First-principles data

| Compound | Space group | Case | Theory | Remark | Substitutional energy [eV] |
|---|---|---|---|---|---|
| Cr2Ti2WC5 | R-3m | Mo substituting for W, 1 in 4 | PET-OMat-S (machine-learned potential) | - | -0.2 |
| Hf2Ta2CN3 | P-3m1, no. 164 | Mo incorporated on the Ta sublattice (Mo_Ta), 1 in 8 | LDA | doubtful: it includes the strain energy of another functional's geometry | 1.4 |
| SrBi2Al2O7 | R32, no. 155 | Sn incorporated on the Bi sublattice (Sn_Bi), 1 in 8 | HSE06 | - | 0.3 |
| Si3CGe2 | C2221 | B substituting for C, 1 in 4 | r²SCAN | - | 0.0 |
| BaMg6Al2 | P4/mmm, no. 123 | Sn incorporated on the Mg sublattice (Sn_Mg) (12-fold site), 1 in 48 | PET-OMat-S (machine-learned potential) | - | -0.6 |
| Bi3Sb3S4Te5 | P1 | Pb substituting for Bi (next to 3 S and 3 Te), 1 in 6 | r2SCAN+D3(BJ) | - | 0.0 |
| Ga3Bi | P4mm, no. 99 | In incorporated on the Bi sublattice (In_Bi), 1 in 8 | r²SCAN | doubtful | -0.3 |
| Sr2Pd3AuGa4 | P-4m2, no. 115 | Al incorporated on the Ga sublattice (Al_Ga) (site 1 of 3), 1 in 16 | N12 | doubtful: it includes the strain energy of another functional's geometry | 0.0 |
| ZnAl2O4 spinel | Fd-3m | Mo substituting for Al, 1 in 8 | HSE06 | - | 4.5 |
| InRhF6 | R-3, no. 148 | Ir incorporated on the Rh sublattice (Ir_Rh), 1 in 4 | r²SCAN | doubtful | 1.2 |
| K2NiF4-type Ca2SiO4 | - | Ru incorporated on the Si sublattice (Ru_Si), 1 in 5 | PBEsol | doubtful: the cell isn't fully relaxed | 6.6 |
| Zr3AlN2 | P63/mmc | O substituting for N, 1 in 12 | OFR2 | doubtful: it includes the strain energy of another functional's geometry | -1.3 |
| Ruddlesden-Popper Ba2ZrO4 | I4/mmm | Hf substituting for Ba, 1 in 10 | PBEsol | - | 2.7 |
| CrIr2Rh | Ama2, no. 40 | Fe incorporated on the Rh sublattice (Fe_Rh), 1 in 8 | r²SCAN | - | 0.5 |
| Pt4S3Se3Te2 | P1, no. 1 | As incorporated on the Te sublattice (As_Te) (site 1 of 2), 1 in 4 | r2SCAN+D3(BJ) | - | 0.3 |
| Pt4S4SeTe3 | Cm | Br substituting for S (site 1 of 3), 1 in 12 | vdW-DF3-opt1 | doubtful: it includes the strain energy of another functional's geometry | 0.5 |